| Compound | Symmetry | Case | Functional | D(E) averaged from about 0.4 eV below to about 0.4 eV above E_F [states/eV per atom] |
|---|---|---|---|---|
| YTaN2 | R-3m | Lu substituting for Y, 1 in 7 | rev-vdW-DF2 | 0.331 |